DFT results

α-aluminum oxide, H–La defect pair (Hᵢ–La_Al), charge -1, atom: Al with 1 H at 1.70 Å and 6 O at 1.85 to 2.20 Å, 1.7 Å from the defect
functional: PBEsol ΔSCF on r2SCAN geometries
remark: such values missed their lab check, which had only other elements
core-level Al 2p binding-energy shift (relative to the perfect crystal): -0.56 eV